Calculations on Sc substituting for Ti in TiV5W2 (I4/mmm) (1 in 4) with TM (remark: doubtful: it includes the strain energy of another functional's geometry) yield a substitution energy E_sub of 1.11 eV.

With DFT (PBEsol), we obtain for the point defect P_As in Cs2Al2As2O9 (P-1) (1 in 8) a substitution energy E_sub of -3.94 eV.

Calculations on the point defect Cu_Ge (site 2 of 2) in ordered GeSb2S1.5Te2.5 (Cm) (1 in 6) with DFT-LDA (remark: doubtful: it includes the strain energy of another functional's geometry) yield a substitution energy E_sub of 1.27 eV.

With r2SCAN meta-GGA, we obtain for the point defect Sb_Sn (next to 2 Ge and 2 Sn) in ordered Sn0.375Si0.125Ge0.5 (Pmm2) (1 in 12) a substitution energy E_sub of 0.48 eV.